Simulation summary

Q: What does LDA give for the (100) surface of Ru2CuAl3 (P4/nmm) (4.2 Å film)?
A: The electronic density of states near the Fermi level (within about 0.2 eV) is 0.702 states/eV per atom.